r2SCAN run on orthorhombic Sr3P4 [Fdd2, No. 43], (010) facet, 8.6 Å thick film finished: specific surface energy = 0.6 J m⁻²
LDA run on trigonal GaAlNAs [P3m1, No. 156], (11-20) facet, 7.0 Å thick film (remark: doubtful: it includes the strain energy of another functional's geometry) finished: specific surface energy = 0.2 J m⁻²
PBEsol+D3 run on wurtzite InN [P63mc, No. 186], (11-20) facet, 5.4 Å thick film (remark: doubtful: it includes the strain energy of another functional's geometry) finished: specific surface energy = 1.6 J m⁻²
PBE run on zircon (ZrSiO4), (110) facet, 9.4 Å thick film finished: specific surface energy = 1.1 J m⁻²
LDA run on orthorhombic Pt2GeSi [Pmc21, No. 26], (010) facet, 18.3 Å thick film (remark: doubtful: it includes the strain energy of another functional's geometry) finished: specific surface energy = 2.1 J m⁻²
LDA run on cubic AlSb [F-43m, No. 216], (110) facet, 6.6 Å thick film finished: specific surface energy = 0.8 J m⁻²
PW91 run on wurtzite GaN [P63mc, No. 186], (10-10) facet, 8.4 Å thick film (remark: doubtful: it includes the strain energy of another functional's geometry) finished: specific surface energy = 1.5 J m⁻²
PBEsol run on orthorhombic Pd4Ni2Si3 [Amm2, No. 38], (010) facet, 21.2 Å thick film finished: specific surface energy = 2.1 J m⁻²